| formula | symmetry | system | method | transition level above valence band (+2/0) [eV] | transition level below conduction band (+2/0) [eV] |
|---|---|---|---|---|---|
| Ag2InAlSe4 | I-4 | Se vacancy | hybrid DFT (HSE06) | 0.65 | 0.96 |